Computed values

compound; symmetry; case; theory; result
Ti2MoB4; Pmmn; -; r²SCAN; V/N 10 Å^3/atom
hexagonal ThAgTl; P63mc, No. 186; -; PBE; V/N 26 Å^3/atom
orthorhombic YCrS3; Pnma, No. 62; -; r2SCAN+rVV10; "largest local moment 2.68 μB; magnetization 0.00 T; energetic preference for ferromagnetism over the lowest-lying alternative ordering -0.7 meV per magnetic atom"
rhombohedral Ba2MnTiO6; R3m, No. 160; -; r²SCAN; magnetization M 0.0 Bohr magnetons per atom
orthorhombic SrIrGa; Imma, No. 74; no spin; r²SCAN; E_form -0.4 eV atom⁻¹
tetragonal Mn3O4; I41/amd, No. 141; -; G0W0 from HSE06; "spin-conserving Eg^dir (G0W0/HSE06) 3.39 eV; splitting between majority- and minority-spin conduction band edges in HSE06-based G0W0 0.00 eV; HSE06+G0W0 band gap 3.36 eV; energy separation between spin-up and spin-down valence band maxima from one-shot GW on HSE06 0.00 eV"
trigonal Co2ZrTa2Te4; P-3m1, No. 164; -; r2SCAN+rVV10; "ρ_calc 7.97 g/cm³; energy above the convex hull of competing phases 24 meV atom⁻¹; crystal binding energy relative to isolated atoms 5.29 eV atom⁻¹; DOS at EF 0.12 per eV per atom"
orthorhombic CsKPt3Se4; Cmme, No. 67; -; r2SCAN+rVV10; V/N 27 Å^3/atom
Na4TaO4Cl; C2/c; -; PBE; E_form -2.1 eV atom⁻¹
monoclinic Cr3O2F5; C2/c, No. 15; -; a study of an altermagnet's splitting in HSE06 (with r2SCAN+U's k-mesh correction); HSE06-calculated average altermagnetic (AM) splitting of opposite-spin bands 0.028 eV
monoclinic Na2RaSiO4; P21, No. 4; -; r²SCAN; calculated energy band gap 4.1 eV
LiHg2TiF6; C2; -; r2SCAN+U; magnetization M 0.0 Bohr magnetons per atom